Simulation summary

With HSE06 hybrid DFT, we obtain for MoTa₅ (Cmmm) (remark: doubtful: it includes the strain energy of another functional's geometry) an E_form of -0.1 eV/atom.

With AM05, we obtain for stannite-type Cu₂HgSe₄Sn (remark: doubtful: it includes the strain energy of another functional's geometry) an E_form of -0.3 eV/atom.

Calculations on BiC₃Ti₄ (P6₃/mmc) with r2SCAN meta-GGA yield an E_form of -0.8 eV/atom.

Calculations on CdPb₂SnTe₄ (R3m) with r2SCAN meta-GGA yield an E_form of -0.4 eV/atom.

With GAM, we obtain for Cu₂InSn (Pmc2₁) (remark: doubtful: it relaxed to a cell whose proportions differ from the given one's by over 8%) an E_form of 0.0 eV/atom.

With r2SCAN meta-GGA, we obtain for Hg₃Te₅Zn₂ (I4̄m2) an E_form of -0.3 eV/atom.

Calculations on Cd₄MgSeTe₄ (Cm) with DFT (PBEsol) yield an E_form of -0.5 eV/atom.

Calculations on Al₆NiZn₂ (P6̄2m) with HSE06 hybrid DFT (remark: doubtful: it includes the strain energy of another functional's geometry) yield an E_form of -0.1 eV/atom.

Calculations on AuCu₂La₄Ru (Pmm2) with vdW-DF-cx (remark: doubtful: it includes the strain energy of another functional's geometry) yield an E_form of -0.3 eV/atom.

Calculations on BaIr₂ (P4₃32) with HSE06 hybrid DFT (remark: doubtful: it includes the strain energy of another functional's geometry) yield an E_form of -0.3 eV/atom.

Calculations on AuBr₆Cs₂Cu (I4/mmm) with r2SCAN+rVV10 (remark: doubtful: it includes the strain energy of another functional's geometry) yield an E_form of -1.2 eV/atom.

Calculations on Ag3Hg2In3Te4Se4 (P2) with DFT-LDA (remark: doubtful: it includes the strain energy of another functional's geometry) yield an E_form of -0.2 eV/atom.

Calculations on Mg₂NbPd₃ (P4/mmm) with r2SCAN meta-GGA yield an E_form of -0.6 eV/atom.

With BEEF-vdW, we obtain for Y4Hf2AsP5 (C2/m) an E_form of -1.5 eV/atom.

With SOGGA, we obtain for BaCuGa2 (Cmcm) (remark: doubtful: it includes the strain energy of another functional's geometry) an E_form of -0.4 eV/atom.

Calculations on Ge₂W (I4/mmm) with r2SCAN+SOC yield an E_form of 0.1 eV/atom.